At the DFT-r2SCAN level, the N–C complex (N$_{\mathrm{O}}$–C$_{\mathrm{O}}$) in monoclinic ZrO$_2$ in P2$_1$/c, monoclinic (net charge +1, at the O lattice position having 3 Zr atoms 2.05 to 2.16 Å away) shows a Bader charge of Zr (one atom 3.7 Å from the defect's centre) of 2.65 e, a Bader charge of O (one atom 4.0 Å from the defect's centre) of -1.31 e and a Bader charge of O (one atom 4.4 Å from the defect's centre) of -1.34 e.